Computed values

F–P bond scission of PF* to F* + P* over Ru(0001); r2SCAN+rVV10//rev-vdW-DF2 (remark: the same calculation in rev-vdW-DF2 missed its lab check); activation barrier from the adsorbed reactant: 0.96 eV
the reaction Mo((CH3)3CN)* → Mo* + (CH3)3CN* on Mo(110); optB88-vdW//rev-vdW-DF2 (remark: the same calculation in rev-vdW-DF2 missed its lab check; a bond is so stretched that an adsorbate may be little more than its pieces; a ligand is bound by another atom than usual; the saddle has no imaginary mode on a rigid slab; the barrier may be far too high, as the path may not begin at the reactant's lowest pose); activation barrier from the adsorbed reactant: 0.59 eV